rev-vdW-DF2 predicts that a two-dimensional (2D) nanosheet of Hf3Zr2S5Se5 in Cm, monoclinic (2 layers) (remark: doubtful) has an electron effective mass of 0.38 m_e.
PBEsol gives a substitutional Ag impurity at the Pt site in Fe6CoPt in I4/mmm, tetragonal (1 in 4) a density of states within about 0.4 eV of the Fermi level of 0.762 states/eV per atom, a spin polarisation near the Fermi level of -31.42 %, a net spin moment of the cell of 71.42 μB and a largest spin moment on one atom of 2.742 μB.
LDA predicts that Pu3Al in P4mm, tetragonal has a density of states within about 0.4 eV of the Fermi level of 2.571 states/eV per atom and a largest spin moment on one atom of 3.409 μB.
SG4 predicts that the TaO2(110) surface in I4_1/a, tetragonal (3.4 Å film) (remark: doubtful: it includes the strain energy of another functional's geometry) has a surface energy of 1.25 J/m2.
r2SCAN+D3(BJ) gives a two-dimensional (2D) nanosheet of NbTi2SnS8 in C2, monoclinic (3 layers) a density of states within about 0.2 eV of the Fermi level of 0.345 states/eV per atom.
HISS gives the In3GaPAs3(11-20) surface in P3m1, trigonal (10.5 Å film) (remark: doubtful: it includes the strain energy of another functional's geometry) a surface energy of 0.57 J/m2.
PET-OMat-S (machine-learned potential) gives Hf2TiNi in P4/mmm (remark: without LO-TO splitting) a highest zone-center phonon of 226 cm-1.
rev-vdW-DF2 predicts that Sn2O3 in R-3, rhombohedral has a formation energy of -1.64 eV/atom.
r2SCAN predicts that the (010) surface of PtGeSb in P21/c (12.9 Å film) has a work function of 4.76 eV.
r2SCAN gives Zr substituting for Zn in Zn2SiO4 in I-42d (1 in 8) a substitution energy of -1.23 eV.
r2SCAN gives a substitutional Bi impurity at the Ti site in MgLu2TiO6 in P2_1/c, monoclinic (1 in 4) a lattice constant a of 5.251 Å, a lattice constant b of 5.581 Å, a lattice constant c of 9.304 Å, a mean distance from the doped site to its 6 nearest neighbours of 2.187 Å and a change in volume per atom of 3.968 %.
r2SCAN gives neutral antisite Ga on the Hf sublattice (4-fold site) in Hf6ZnGa2 in P-62m, hexagonal (27-atom cell) a density of states within about 0.4 eV of the Fermi level of 0.739 states/eV per atom.